{"formula": "ZrN", "sg": "Fm-3m", "case": "Mg migration by the interstitial mechanism", "xc": "r²SCAN", "net atomic charge of Mg from Bader analysis, lowest-energy state [e]": 1.61, "magnetic moment of the magnesium atom in the minimum-energy configuration [Bohr magnetons]": 0, "defect relaxation volume in the ground state [Å3]": 17.2, "minimum Mg-N distance in the ground state [angstrom]": 1.97, "minimum Mg-Zr distance in the ground state [angstrom]": 2.38}
{"formula": "near-interface O vacancy complexed with 2 H atoms at a-Al2O3/β-Ga2O3(-201)", "case": "3.3 Å deep, β-Ga2O3 side of interface 1", "xc": "TASK", "remark": "one site in one model; shallow levels aren't counted; the passivant doesn't stay bonded at the defect; includes a wider rearrangement of the stack; its depth differs with its charge", "lowest-formation-energy charge state, EF at VBM of β-Ga2O3 [e]": 4, "most stable charge state q with Fermi level at the conduction-band minimum of β-Ga2O3 [e]": 0.00}
{"formula": "w-AlN", "case": "substitutional O impurity at the N site (ON), N↑ − N↓ equivalent to 1 μB at q = 0 and 0 μB at q = -1", "xc": "DD-r2SCAN", "remark": "one charge is never the lowest (negative U); such values missed their lab check", "E_abs for electron photoemission to the conduction band from q = -1 (vertical) [eV]": 2.58, "vertical photoluminescence energy for hole capture at charge -1 [eV]": 4.06}
{"formula": "the reaction MoCp(CO)2(NO)* → MoCp(CO)2* + NO* on Mo(110) precovered with 6.8 O per nm²", "case": "1.75 nm² cell", "xc": "harmonic transition-state theory on rev-vdW-DF2", "remark": "this method missed its lab check on clean surfaces' barriers; an adsorbed state may be short-lived; only an estimate, as no saddle converged; may be too fast, as any rise to the separated fragments isn't counted", "log₁₀ of the forward rate constant kf (s⁻¹) at 200 °C": 2.4, "log₁₀ of the forward rate constant kf (s⁻¹) at 300 °C": 4.3, "log₁₀ of the forward rate constant kf (s⁻¹) at 400 °C": 5.6}
{"formula": "perovskite SrHfO3:Sn (2 Sn_Hf per 8 f.u.)", "case": "one stress-free SQS supercell, P21/m symmetry, apc ≤ bpc ≤ cpc", "xc": "r2SCAN+rVV10", "remark": "this method missed its lab check", "soft-mode frequency ωs in the a direction [cm⁻¹]": 138, "wavenumber of the soft transverse optical phonon polarised along b [cm⁻¹]": 136, "soft-mode frequency along the c axis [cm⁻¹]": 136, "relative contribution of the soft mode to the lattice dielectric constant along a": 0.23, "soft-mode fraction of the ionic dielectric constant along b": 0.15, "relative contribution of the soft mode to the lattice dielectric constant along c": 0.13}
{"formula": "amorphous Ga-Zn-O with Ga:Zn = 1:5", "case": "Zn atom (bonded to 4 O at 1.91 to 2.09 Å), defect-free, melt-quenched sample 4", "xc": "r²SCAN", "remark": "such values missed their lab check; a learned potential made the glass", "⁶⁷Zn quadrupolar coupling constant C_Q [MHz]": 27.0, "electric field gradient asymmetry parameter": 0.19}
{"formula": "orthorhombic Ru2Si", "sg": "Pnma", "case": "vacancy–C defect pair (V_Ru–C_i), vacancy on the 4c Ru site whose nearest neighbor is Si at 2.44 Å, in another hole beside the vacant site", "xc": "LAK + defect scattering theory", "remark": "not checked against measurements; less reliable, as a host atom has left its site", "isotropic average of the dilute-limit defect resistivity per at.% [μΩ cm per at.%]": 71.3}
{"formula": "pristine am-Al2O3 surface", "case": "Ti atom (bonded to 4 Cl, and to 2 O of the surface) of intact adsorbed TiCl4, surface concentration Γ = 0.90 nm⁻²", "xc": "r2SCAN ΔSCF on r2SCAN+rVV10 geometries", "remark": "not checked against measurements; one small patch, and a learned potential made the glass; at best metastable, as a reacted form is lower; less sure, as electrons probably drifted into a level that the hole pulls down; less sure for a transition metal in a compound", "Ti 2p3/2 core-level shift with respect to Ti bound to 4 Cl atoms in gaseous TiCl4 [eV]": -0.81, "final-state contribution to the Ti 2p3/2 core-level shift relative to Ti bonded to 4 Cl in gas-phase TiCl4 [eV]": -1.35}
{"formula": "HfO4Zr", "sg": "Pc", "case": "H–W defect pair (H_i–W_Hf), net spin moment: 1 μB for charge -2, 0 μB for charge -3, metastable defect configuration for charge -3", "xc": "HISS", "remark": "such barriers missed their lab check, and real ones can be far lower", "Eb,n (classical, CC diagram, q = -2 before capture) [eV]": 0.05, "Marcus activation energy for electron capture by the defect in charge state -2 [eV]": 0.05}
{"formula": "fluorinated monoclinic ZrO2(001) surface bearing 7.5 bridging F/nm², after 2.8 O/nm² were each substituted by 2 F", "case": "removal of one surface atom as ZrF4(g), surface unit cell of 1.07 nm²", "xc": "rev-vdW-DF2//r2SCAN+rVV10", "remark": "not checked against measurements; a rebuilt layer, which a real surface needn't reach; an upper bound", "energy cost of removal at the easiest site found, with any ligands abstracted from the surface [eV]": 3.83}
{"formula": "amorphous Si4O5N2", "case": "reaction Si-N + H2 → Si-H + H-N of one molecule with one Si-N bond, at one 1.74 Å bond picked as typical, with the attacked Si bonded to 2 O and 2 N, and the leaving N to 3 Si at angles of 115° and 126° to the bond", "xc": "transition-state theory on r2SCAN+rVV10", "remark": "not checked against measurements; a learned potential made the glass; the highest of 3 saddles; rough, as the saddle's unstable mode wasn't resolved; no tunnelling or back reaction", "log₁₀(k0/s⁻¹) at 25 °C, with the zero-point term absorbed into the prefactor k0": 10.2, "log10(k/s⁻¹) at 400 °C, with the molecule already next to the bond": -9.5, "reaction rate per bond at 400 °C in equilibrium with a gas reservoir at 1 bar (log10 of the value in s⁻¹)": -15.4, "log₁₀(k0/s⁻¹) at 400 °C, with the zero-point term absorbed into the prefactor k0": 10.9, "log10(k/s⁻¹) at 900 °C, with the molecule already next to the bond": -0.7, "reaction rate per bond at 900 °C in equilibrium with a gas reservoir at 1 bar (log10 of the value in s⁻¹)": -6.2}
{"formula": "cubic MgSe4Zn3", "sg": "P-43m", "case": "substitutional Ag impurity at the Zn site (AgZn), ordered alloy", "xc": "HSE", "highest stable defect charge state [e]": 1, "lowest stable charge state [e]": -1}